Compound, Space group, Case, Functional, Computed smallest direct gap [eV]
HfGe3Si2N8, Pm, -, HSE06@PBE, 3.594
cinnabar-type HgO, -, "(0001) biaxial strain, ε = +0.75%", HSE06@PBE, 2.412